Simulation summary

We ran r2SCAN+rVV10 on the reaction HexSH → C6H13S* + H* (by S-H scission, opening one of the surface's Si-N bonds; HexSH = hexanethiol) on amorphous Si3N4 with 4.3×10¹⁴ cm⁻² NH2 and 4.3×10¹⁴ cm⁻² NH (cell footprint 1.16 nm²) (remark: its edge-sharing tetrahedra may be unusually reactive; one patch of a glass that a learned potential made; the slab has a lower form) and found that its length of the new H-N bond in the product is 1.01 Å and its length of the new S-Si bond in the product is 2.19 Å. When the reaction EtSH → SEt* + H* (by S-H scission, with the H going to the surface's N; EtSH = ethanethiol) on clean TiN(100) surface (cell footprint 1.16 nm²) is calculated with r2SCAN+rVV10, the length of the new H-N bond in the product is 1.05 Å.